* monoclinic gallia, Ti substituting for Ga adjacent to Li substituting for Ga, charge +2, spin 3/2, on the Ga site with 4 O at a mean 1.84 Å and the Ga site with 6 O at a mean 2.00 Å, about Cs symmetry, nucleus: Ga with 4 O at 1.82 to 1.89 Å, 3.54 Å from the atom with the most spin, mean of 2 alike: r2SCAN on HSE06 geometries (remark: the ground state is unsure) CQ(⁶⁹Ga) 21.5 MHz, Voronoi atomic spin population ρ -0.007 electrons
* gallium mononitride, Be interstitial adjacent to Fe substituting for Ga, charge +1, spin 2, about Cs symmetry, nucleus: Ga with 4 N at 1.92 to 1.96 Å, 2.98 Å from the atom with the most spin, mean of 2 alike: HSE CQ(⁶⁹Ga) 6.40 MHz, asymmetry parameter of the electric-field-gradient (EFG) tensor 0.44, Voronoi atomic spin population ρ 0.009 electrons, site-projected net spin of s character (PAW sphere) 0.002 electrons, p contribution to the site's PAW-sphere spin magnetisation 0.003 electrons, atomic d spin population ρd (PAW sphere) 0.004 electrons